Simulation summary

Calculations on the zinc hafnium oxide ZnHfO₃ in R3c with DFT-PBE yield an elastic modulus C13 of 106.2 GPa, an elastic modulus C33 of 243.0 GPa, an elastic modulus C44 of 80.32 GPa, a Voigt-Reuss-Hill Poisson ratio ν_VRH of 0.290, a polycrystalline longitudinal sound velocity of 5.787 km/s and a transverse acoustic velocity v_T in polycrystalline form of 3.145 km/s. Calculations on AlB2-type ScB₂ in P6/mmm with rev-vdW-DF2 yield an elastic modulus C13 of 71.07 GPa, an elastic modulus C33 of 371.2 GPa, an elastic modulus C44 of 187.5 GPa, a Voigt-Reuss-Hill Poisson ratio ν_VRH of 0.119, a polycrystalline longitudinal sound velocity of 11.07 km/s and a transverse acoustic velocity v_T in polycrystalline form of 7.279 km/s. With optB88-vdW, we obtain for WMoSe₂Te₂ in P6̄m2 an elastic modulus C13 of 11.16 GPa, an elastic modulus C33 of 43.45 GPa, an elastic modulus C44 of 12.72 GPa and a Voigt-Reuss-Hill Poisson ratio ν_VRH of 0.229. With DFT-PBE, we obtain for NbTeF2 in P4/mmm an elastic modulus C13 of 18.56 GPa, an elastic modulus C33 of 235.6 GPa, an elastic modulus C44 of 23.06 GPa, a Voigt-Reuss-Hill Poisson ratio ν_VRH of 0.316, a polycrystalline longitudinal sound velocity of 5.246 km/s and a transverse acoustic velocity v_T in polycrystalline form of 2.721 km/s. Experimentally, unstrained AlAs (F-43m) has a Poisson's ratio of 0.27 and a longitudinal speed of sound of 5.7 km/s (approximate, derived from GaAs/AlAs superlattice line frequencies with elastic model, along growth axis, Raman folded acoustic phonons). Calculations on wurtzite AlAs in P6₃mc (at the lattice parameters of GaAs) with DFT (r2SCAN) yield an elastic modulus C13 of 36.30 GPa, an elastic modulus C33 of 163.9 GPa, an elastic modulus C44 of 35.93 GPa, a Voigt-Reuss-Hill Poisson ratio ν_VRH of 0.262, a polycrystalline longitudinal sound velocity of 6.066 km/s and a transverse acoustic velocity v_T in polycrystalline form of 3.444 km/s. Calculations on Al2S2Se in P-3m1 with PBE+D3(BJ) yield an elastic modulus C13 of 8.89 GPa, an elastic modulus C33 of 43.60 GPa, an elastic modulus C44 of 8.44 GPa and a Voigt-Reuss-Hill Poisson ratio ν_VRH of 0.266. With DFT-PBE, we obtain for the Ti-Cu-Al compound TiCu₂Al in P4/mmm an elastic modulus C13 of 115.6 GPa, an elastic modulus C33 of 136.0 GPa, an elastic modulus C44 of 82.99 GPa, a Voigt-Reuss-Hill Poisson ratio ν_VRH of 0.326, a polycrystalline longitudinal sound velocity of 5.651 km/s and a transverse acoustic velocity v_T in polycrystalline form of 2.872 km/s. With DFT-PBEsol, we obtain for SrIn2Ag in P4/mmm an elastic modulus C13 of 42.16 GPa, an elastic modulus C33 of 85.07 GPa, an elastic modulus C44 of 29.10 GPa, a Voigt-Reuss-Hill Poisson ratio ν_VRH of 0.314, a polycrystalline longitudinal sound velocity of 3.200 km/s and a transverse acoustic velocity v_T in polycrystalline form of 1.665 km/s. With DFT-PBEsol, we obtain for Al₄AsSb₃ in I4̄2m an elastic modulus C13 of 43.61 GPa, an elastic modulus C33 of 85.85 GPa, an elastic modulus C44 of 39.57 GPa, a Voigt-Reuss-Hill Poisson ratio ν_VRH of 0.273, a H_V (empirical estimate) of 4.659 GPa and a polycrystalline longitudinal sound velocity of 4.897 km/s. With PBEsol+D3, we obtain for Al₃P₂As in P3m1 an elastic modulus C13 of 46.40 GPa, an elastic modulus C33 of 160.5 GPa and an elastic modulus C44 of 37.73 GPa. With DFT-PBE, we obtain for ZnSiN₂ in P3m1 an elastic modulus C13 of 78.05 GPa, an elastic modulus C33 of 369.2 GPa, an elastic modulus C44 of 72.43 GPa, a Voigt-Reuss-Hill Poisson ratio ν_VRH of 0.269, a polycrystalline longitudinal sound velocity of 7.867 km/s and a transverse acoustic velocity v_T in polycrystalline form of 4.424 km/s. With PBE+D3(BJ), we obtain for LuTlPI in R3m an elastic modulus C13 of 11.09 GPa, an elastic modulus C33 of 29.52 GPa, an elastic modulus C44 of 9.01 GPa and a Voigt-Reuss-Hill Poisson ratio ν_VRH of 0.249.